DFT results

compound & symmetry & case & method & remark & result \\
\hline
SnZrNb2S8 & P3m1 & neutral Nb vacancy (site 1 of 2), 48-atom cell & r²SCAN+D3(BJ) & - & mean outward NN displacement Δr around the defect 0.007 Å; displacement d$_{max}$ of the most displaced host atom 0.259 Å \\
Hf$_{5}$MoN$_{6}$ & P$\bar{6}$2m, #189 & (10$\bar{1}$0) face, t$_{film}$ = 4.6 Å & DFT (r2SCAN) & - & work function 3.8 eV \\
HfRuCoAl & Imm2, #44 & - & vdW-DF3-opt1 & - & mean atomic volume 14 Å3/atom \\
Ni24CrGe11 & P-62m & - & DFT-LDA & - & electronic density of states near the Fermi level (within about 0.4 eV) 0.663 states/eV per atom; spin polarisation of the electronic states near the Fermi level 12.43 %; largest local spin magnetic moment μ$_{spin}$ 2.378 Bohr magnetons \\
VSeSH & Pm & - & r²SCAN+rVV10 & doubtful: it includes the strain energy of another functional's geometry & enthalpy of mixing ΔH$_{mix}$ from the R3m end members VSe$_{2}$H and VS$_{2}$H -0.791 meV/atom \\
CdHg3ZnTe5 & Imm2 & (100) surface, 4.5 Å film & hybrid DFT (HSE06) & - & theoretical energy gap 2.1 eV \\
MgPd2As & Pnma & (001) surface, 14.0 Å film & DFT (PBEsol) & - & surface energy per unit area 1.1 J m-2 \\
Hf$_{4}$Zr$_{11}$MoC$_{8}$N$_{8}$ & Fmm2, #42 & - & r²SCAN+SOC & - & electronic density of states near the Fermi level (within about 0.4 eV) 0.253 states/eV per atom \\
Sc$_{5}$Pd$_{2}$Au & I4/mcm, #140 & hafnium-for-scandium substitution (HfSc) (12-fold site), 1 of 20 replaced & r²SCAN+SOC & - & electronic density of states near the Fermi level (within about 0.4 eV) 1.026 states/eV per atom \\
YPdZnGe$_{2}$ & I$\bar{4}$m2, #119 & neutral germanium antisite on the palladium site (GePd), 25 atoms per supercell & DFT (r2SCAN) & - & electronic density of states near the Fermi level (within about 0.4 eV) 0.316 states/eV per atom \\
LaYO$_{4}$ & Cm, #8 & (010) face, t$_{film}$ = 7.9 Å & EV93 & - & theoretical minimum direct energy gap 2.111 eV \\
Au$_{2}$AgCuIn & R3m, #160 & (11$\bar{2}$0) face, t$_{film}$ = 8.9 Å & hybrid DFT (HSE06) & doubtful: it includes the strain energy of another functional's geometry & surface energy per unit area 0.6 J m-2 \\
Sb2Se & P-3m1 & neutral Sb-on-Se antisite (6-fold site), 36-atom cell, Sb-rich & r²SCAN+D3(BJ) & - & defect formation enthalpy ΔH$_{f}$ 0.4 eV \\
Ti$_{5}$In$_{2}$Sn & I4/mmm, #139 & (100) face, t$_{film}$ = 4.1 Å & HISS & - & electronic density of states near the Fermi level (within about 0.2 eV) 0.594 states/eV per atom \\
ZrVB$_{4}$ & P6/mmm, #191 & yttrium-for-zirconium substitution (Y$_{\mathrm{Zr}}$), 1 of 4 replaced & WC & - & electronic density of states near the Fermi level (within about 0.4 eV) 0.294 states/eV per atom \\
RbO$_{2}$F$_{2}$ & C2/m, #12 & (100) face, t$_{film}$ = 6.7 Å & DFT (r2SCAN) & doubtful: it includes the strain energy of another functional's geometry & surface energy per unit area 0.0 J m-2 \\